Within r2SCAN, with independent particles, orthorhombic YAuAl (space group Pnma) (gap: HSE06, wavelength: 193, period: 100, width: 30, height: 150) is found to have a real part of the film's complex refractive index at 193 nm of 1.58 and an optical constant k of the film at 193 nm of 2.21.
Within DFT (r2SCAN), monoclinic Hf2ZrN4 (space group C2/m) is found to have an average volume per atom of 13.3 Å^3/atom.
monoclinic Sr3CaN2Cl2 (space group Cm) was studied in DFT (r2SCAN), where its hydrostatic charge constant (dh) equals 1.3 pC/N, its largest shear piezoelectric strain constant equals 3.39 pC/N and its maximum thickness-shear mode (TSM) coupling k² equals 0.2 %.
monoclinic Ag2CdSiSe2S2 (space group C2) was studied in vdW-DF-cx, where its magnetic moment per atom equals 0.00 Bohr magnetons per atom.
Within DFT (r2SCAN), orthorhombic Bi24Nb2O41 (space group P222) is found to have a largest e33 over all crystal orientations of 0.49 C/m2, a piezoelectric charge coefficient d33 along the direction of its maximum of 11.3 pC/N, a maximum longitudinal piezoelectric voltage coefficient of 23.1 mV m/N, a largest shear piezoelectric strain constant of 60.8 pC/N, a hydrostatic charge constant (dh) of 0.0 pC/N and a highest piezoelectric coupling k² for thickness-longitudinal vibration of 0.6 %.
the tetragonal SrAg2Bi2 (102) surface (space group P4/nmm) was studied in DFT (r2SCAN), where its electron work function equals 3.74 eV.
Ca2Ge3O8 (space group C2/m) was studied in r2SCAN+U, where its average volume per atom equals 11.6 Å^3/atom.
Within PBEsol+U+V (U and V by linear response), triclinic Ba2Cu7(AsO4)6 (space group P-1) (element: Cu) is found to have a PBEsol+U+V band gap of 3.02 eV.
Within rev-vdW-DF2, tetragonal KRuAs (space group P4/nmm) is found to have a mass density of 5.19 g/cc and a N(EF) of 0.251 per eV per atom.
stannite Cu2FeSnTe4 was studied in hybrid DFT (HSE06), where its computed minimum vertical gap between the valence and conduction bands equals 0.63 eV.
The (111) surface of DyFe2B2 (space group Fddd) was studied in DFT (r2SCAN), where its E_surf equals 2.00 J/m².
Within Meep, on r2SCAN, orthorhombic Fe2CoAl (space group Immm) is found to have a contrast for dense lines and spaces on the mask of 97.9 % and a mask-induced best-focus difference between two pitches of 5.9 nm.
Within DFT (r2SCAN), the (001) surface of CaMn2Ge2 (space group I4/mmm) is found to have an E_surf of 1.18 J/m².
Within hybrid DFT (HSE06), monoclinic K2Sn2S5 (space group C2/c) is found to have a computed minimum vertical gap between the valence and conduction bands of 2.62 eV.
tetragonal Cu2MgSnS4 (copper magnesium tin sulfide) (space group I-42m) was studied in r2SCAN+rVV10, where its mass density equals 4.06 g/cc, its energy above the lowest-energy combination of other phases equals 29 meV atom⁻¹ and its atomization energy per atom equals 3.96 eV per atom.
CuMg2InSe4 (space group I-42m) (temperature: 600, bands: hse06, carriers: electrons, doping: 19) was studied in r2SCAN's bands fitted to HSE06's (with spin-orbit coupling), where its input bandgap (HSE06+SOC) equals 1.84 eV.